Computed values

## ScRhO3 in P21/c
r2SCAN results
energy spacing of the two uppermost valence bands: 0.02 eV